DFT results

formula & symmetry & case & theory & remark & result \\
\hline
amorphous phase of In-Ga-Zn-O with 3:1:1 cation stoichiometry & - & In atom (bonded to 6 O at 2.08 to 2.35 Å), quenched, defect-free, sample ID 2 & r2SCAN meta-GGA & such values missed their lab check, which had only other elements; a learned potential made the glass; the sign means little, as η is near 1 & ¹¹⁵In quadrupolar coupling constant C_Q -208 MHz; quadrupolar asymmetry 0.98 \\
orthorhombic TiSi$_2$ (titanium disilicide) & Fddd & hafnium incorporated on the titanium sublattice ($\mathrm{Hf_{Ti}}$), a < b < c & LAK + defect scattering theory & not checked against measurements & orientationally averaged specific residual resistivity (dilute limit) 0.481 μΩ cm per at.% \\
wurtzite aluminium nitride & - & zinc at an interstitial site ($\mathrm{Zn_{i}}$) & r2SCAN meta-GGA & - & r$_{min}$(Zn–N), charge state q = 0 1.91 Å \\
amorphous Al$_2$O$_3$ surface with an OH density of 7.2 nm⁻² & - & reaction [C8H17S]* + MoO2Cl2 → Cl* + [C8H17S]MoO2Cl at a full inhibitor layer of 1-octanethiol (bound by OctSH + OH* → C8H17S* + H2O; 4.5 per nm²), supercell area of 1.11 nm² & optB88-vdW//r²SCAN+rVV10 & not checked against measurements; one patch of a glass that a learned potential made; the slab has a lower form; the top may be a constrained point on the way into the layer & ΔE$_{TS}$ (vs. separated reactants) -0.17 eV \\
free-standing ($\bar{1}$01) slab of monoclinic (P21/c) ZrO$_2$ with 8 cation layers & - & F substituted for O at 2 F per O, 2 O replaced per 35 Å² on each face & r²SCAN+rVV10 & not checked against measurements & cation sublattice layer spacing L1–L2 (L1 at the surface, both faces averaged) 1.878 Å; cation sublattice layer spacing L2–L3 (L1 at the surface, both faces averaged) 2.030 Å; cation sublattice layer spacing L3–L4 (L1 at the surface, both faces averaged) 1.969 Å; cation sublattice layer spacing L4–L5 (L1 at the surface, both faces averaged) 1.958 Å \\
HCl oxidative addition at Rh(Me-amd)(CO)$_2$ forming RhH(Me-amd)Cl(CO)$_2$ in the gas phase & - & Me-amd: N,N'-dimethylacetamidinate & ωB97M-V//ωB97X-D3(BJ) & this method missed its lab check on transition metals' reaction enthalpies; a species has a lower, rearranged form; the path may end in a higher isomer of the product & Δ$_r$H(298 K) -23.9 kJ/mol; reaction Gibbs energy Δ$_r$G at 100 °C and 1 bar 36.8 kJ/mol; reaction Gibbs energy Δ$_r$G at 200 °C and 1 bar 53.0 kJ/mol; reaction Gibbs energy Δ$_r$G at 300 °C and 1 bar 69.2 kJ/mol; reaction Gibbs energy Δ$_r$G at 400 °C and 1 bar 85.2 kJ/mol \\
amorphous SiO2 & - & reaction Si-O + HBr → Si-Br + H-O of one molecule with one Si-O bond, at the bond with the lowest transition state found & r²SCAN+rVV10 & barely checked against measurements; a learned potential made the glass; probably about 0.2 eV too low, to judge by coupled cluster on molecules & barrier to reaction from the molecule's energetically most favourable state beside the bond 0.90 eV \\
hydroxylated monoclinic HfO2(-111), with 2.3 terminal OH and 2.3 bridging OH per nm² & - & O atom (in C6H17HfN2O; bonded to H and Hf, and to Hf of the surface) of the adsorbed product of the step O-Hf(NEtMe)3* + H2O → O-Hf(NEtMe)2(OH)* + HNEtMe (earlier: Hf(NEtMe)4 binds at O-H and loses NEtMe as HNEtMe), coverage 0.76 per nm² & HSE06 ΔSCF on r²SCAN+rVV10 geometries & not checked against measurements; the product may have lower forms & ΔBE(O 1s) vs. gas-phase H$_2$O (reference O bonded to 2 H) -2.57 eV \\
glassy In$_2$O$_3$ & - & O atom (bonded to 3 In; to 4 In without the defect; 2.97 Å from the defect) at an O vacancy holding one H (charge +1; as H on metal; the missing O was bonded to 3 In; nearest metals In at 1.6 Å, In at 2.2 Å, In at 2.4 Å, In at 3.1 Å and In at 3.8 Å) & r2SCAN meta-GGA & not checked against measurements; a learned potential made the glass; includes a lasting rearrangement of the glass; without the cell's charged background, about 0.2 eV higher per unit of positive charge; with the core hole its sign may differ & initial-state O 1s core-level binding energy shift relative to the O average in the defect-free film -0.50 eV; initial-state O 1s core-level binding energy shift relative to the same atom in the defect-free structure -0.42 eV \\
RhCl(CO)$_2$ + Si$_2$H$_6$ → Rh(SiH$_3$)(CO)$_2$ + SiH$_3$Cl (silylation, gas phase) & - & - & transition-state theory with Eckart tunneling on ωB97M-V//ωB97X-D3(BJ) & not checked against measurements; in ωB97M-V at 300 °C it's limited by collisions, so only an upper bound; overstated, as the saddle lies below the reactants & log10 of the per-collision reaction probability at 100 °C in the high-pressure limit 0.0; log10 of the per-collision reaction probability at 200 °C in the high-pressure limit 0.0; log10 of the per-collision reaction probability at 300 °C in the high-pressure limit 0.0; log10 of the per-collision reaction probability at 400 °C in the high-pressure limit 0.0 \\
Al(Me-amd)(CH$_3$)$_2$(ads) → Al(CH$_3$)$_2$(ads) + Me-amd(ads) on Al$_3$Sc(111) (Al/Sc-terminated) & - & Me-amd: N,N'-dimethylacetamidinate & rev-vdW-DF2 & - & length of the breaking Al-N bond in the transition state 2.49 Å; magnitude of the imaginary vibrational wavenumber at the saddle point, slab kept rigid 128 1/cm; Q$_{ads}$^TS (Bader, net) -1.25 e; zero-point energy correction to the forward activation energy -0.03 eV \\
pristine Mo(110) & - & reaction [C5H7O2]* + Mo(NtBu)2(NMe2)2 → NMe2* + [C5H7O2]Mo(NtBu)2(NMe2)* (Mo(NtBu)2(NMe2)2 = bis(tert-butylimido)bis(dimethylamido)molybdenum) at a full inhibitor layer of acetylacetone (enol) (bound by Hacac → C5H7O2* + ½ H2; 3.3 per nm²), lateral cell area 1.54 nm², under 10 Pa of gas & transition-state theory on r²SCAN+rVV10 & not checked against measurements; from a constrained structure, not a true saddle; the final products' energy is unknown; with estimated vibrations & log10 of the net rate per site in s⁻¹ at 150 °C, for this reaction in the absence of competing ones -49.1; log10 of the net rate per site in s⁻¹ at 250 °C, for this reaction in the absence of competing ones -40.9; log10 of the net rate per site in s⁻¹ at 350 °C, for this reaction in the absence of competing ones -35.4 \\
surface reaction SiH$_2$OC(CH$_3$)(CHC(CH$_3$)(O))(ads) → SiHOC(CH$_3$)(CHC(CH$_3$)(O))(ads) + H(ads) on CsCl-type RuSi(110) with Ru/Si termination & - & - & optB88-vdW//rev-vdW-DF2 & not checked against measurements & ΔE of reaction with adsorbates at infinite separation 0.18 eV \\
reaction [Zn(H$_2$O)$_6$]²⁺ + C$_2$H$_6$O$_7$P$_2$²⁻ ⇌ [Zn(C$_2$H$_6$O$_7$P$_2$)(H$_2$O)$_4$] + 2 H$_2$O in aqueous solution & - & ligand, in any protonation state: 1-hydroxyethane-1,1-diphosphonate & PBE0-D3(BJ)/SMD//B3LYP-D4 with 12 explicit outer waters & the same calculation in ωB97M-V/SMD missed its lab check; the method's mean absolute error on like measurements is 2.2 log units & base-10 logarithm of the binding constant K at 25 °C 5.8 \\
MoO$_2$(NH$_3$)Cl* decomposition to MoO$_2$(NH$_3$)* + Cl* over Mo/N-terminated β-Mo$_2$N(001) & - & - & rev-vdW-DF2 & the barrier may be too low, as DFT didn't follow the whole path & length of the breaking Mo-Cl bond in the transition state 3.59 Å; magnitude of the imaginary vibrational wavenumber at the saddle point, slab kept rigid 52 1/cm; Q$_{ads}$^TS (Bader, net) -1.15 e; zero-point energy correction to the forward activation energy -0.02 eV \\
amorphous phase of In-Ga-Zn-O with 1:2:1 cation stoichiometry & - & Ga atom (bonded to 4 O; 3.35 Å from the defect) at an O vacancy (charge +2; the missing O was bonded to 3 In; nearest metals In at 2.3 Å, In at 2.5 Å, In at 2.7 Å, Ga at 3.3 Å and Ga at 3.9 Å) & LAK on r²SCAN geometries & such values missed their lab check; a learned potential made the glass; the sign means little, as η is near 1 & NQCC C_Q for Ga-71 10.2 MHz \\